Calculated properties

* GaAl3P2As2 in Amm2: PBEsol me* 0.32 m₀
* Sr3PbCu2O6 in C2: r²SCAN (remark: doubtful) me* 1.62 m₀